{"compound": "silanol-terminated SiO₂ (α-cristobalite, (101) face) with 4.9 single ≡Si–OH sites per nm²", "system": "O atom (in C2H7O3Si; bonded to H and O; accepting an H bond from O, donating an H bond to O) of the adsorbed product of the step O-SiHMe2* + O3 → O-SiMe2(OOOH)* (earlier: SiH2Me2 binds at O-H and loses H as H2), surface concentration Γ = 0.61 nm⁻²", "method": "r2SCAN ΔSCF on r2SCAN+rVV10 geometries", "remark": "its lab check passed, but had no case like this; the product may have lower forms; less sure, as electrons probably drifted into a level that the hole pulls down", "BE(O 1s) relative to E_vac of the surface prior to adsorption (single-line experimental calibration) [eV]": 539.35, "O 1s relative binding energy (substrate line set to zero) [eV]": 1.38, "core-hole screening contribution to the O 1s BE shift relative to the substrate signal [eV]": -0.10}
{"compound": "fluorinated monoclinic HfO2(-111), with 18.3 F per nm²", "system": "O atom (bonded to H and O) of intact adsorbed H2O2, coverage 0.76 per nm²", "method": "HSE06 ΔSCF on r2SCAN+rVV10 geometries", "remark": "its lab check passed, but had no case like this; the surface is metastable, as it has a lower form; a bond of the surface opens; less sure, as electrons probably drifted into a level that the hole pulls down", "BE(O 1s) relative to E_vac of the surface prior to adsorption (single-line experimental calibration) [eV]": 541.59, "O 1s relative binding energy (substrate line set to zero) [eV]": 3.64}
{"compound": "hydroxylated α-Al₂O₃(0001) (15.3 bridging OH/nm²)", "system": "surface O atom (bonded to 2 Al, and to Al of the adsorbate; level with the adsorbate-free surface's top heavy atom) beside the adsorbed product of the step O-H* + AlBr3 → O-AlBr2* + HBr, surface concentration Γ = 0.73 nm⁻²", "method": "r2SCAN ΔSCF on r2SCAN+rVV10 geometries", "remark": "its lab check passed, but had no case like this; the product may have lower forms", "BE(O 1s) relative to E_vac of the surface prior to adsorption (single-line experimental calibration) [eV]": 534.12, "O 1s relative binding energy (substrate line set to zero) [eV]": -0.12, "O 1s initial-state shift vs. the substrate line [eV]": -0.46, "core-hole screening contribution to the O 1s BE shift relative to the substrate signal [eV]": 0.34}
{"compound": "bare m-ZrO₂(1̄11) surface", "system": "surface O atom (bonded to 2 Zr, and to Br of the adsorbate; 0.1 Å above the adsorbate-free surface's top heavy atom) beside reacted Br2 (split into Br (on Zr) and Br (on O and Zr)), surface concentration Γ = 0.75 nm⁻²", "method": "HSE06 ΔSCF on r2SCAN+rVV10 geometries", "remark": "its lab check passed, but had no case like this; other products may be lower", "BE(O 1s) relative to E_vac of the surface prior to adsorption (single-line experimental calibration) [eV]": 536.37, "O 1s relative binding energy (substrate line set to zero) [eV]": 1.19}
{"compound": "bare Cu2O(111)", "system": "surface O atom (bonded to 3 Cu, and to Al of the adsorbate; 0.4 Å below the adsorbate-free surface's top heavy atom) beside reacted AlMe2(OiPr) (split into C4H10AlO (on Cu and O) and CH3 (on O)), coverage 0.81 per nm²", "method": "PBEsol ΔSCF on r2SCAN+rVV10 geometries", "remark": "its lab check passed, but had no case like this; another termination may be more stable; the surface is metastable, as it has a lower form; includes a rearrangement of the slab; other products may be lower", "BE(O 1s) relative to E_vac of the surface prior to adsorption (single-line experimental calibration) [eV]": 536.06, "O 1s relative binding energy (substrate line set to zero) [eV]": 0.05}
{"compound": "bare rutile TiO2(110)", "system": "surface O atom (bonded to H and 2 Ti; level with the adsorbate-free surface's top heavy atom) beside the adsorbed product of the step H2 → H* + H* (H2 dissociates at a bond to H), coverage 0.87 per nm²", "method": "r2SCAN ΔSCF on r2SCAN+rVV10 geometries", "remark": "the product may have lower forms", "BE(O 1s) relative to E_vac of the surface prior to adsorption (single-line experimental calibration) [eV]": 537.21, "O 1s relative binding energy (substrate line set to zero) [eV]": 1.15, "O 1s initial-state shift vs. the substrate line [eV]": -0.06, "core-hole screening contribution to the O 1s BE shift relative to the substrate signal [eV]": 1.21}
{"compound": "hydroxylated wurtzite ZnO(0001) (5.6 bridging OH/nm²)", "system": "O atom (bonded to C, and to 2 Zn of the surface) of intact adsorbed hexafluoroacetylacetone (enol), surface concentration Γ = 0.92 nm⁻²", "method": "r2SCAN ΔSCF on r2SCAN+rVV10 geometries", "remark": "its lab check passed, but had no case like this; the slab has an unscreened polarization field; the slab's own field lowers the top's lines by roughly 0.2 eV against the substrate's; a bond of the surface opens", "BE(O 1s) relative to E_vac of the surface prior to adsorption (single-line experimental calibration) [eV]": 534.52, "O 1s relative binding energy (substrate line set to zero) [eV]": 1.25, "O 1s initial-state shift vs. the substrate line [eV]": 0.49}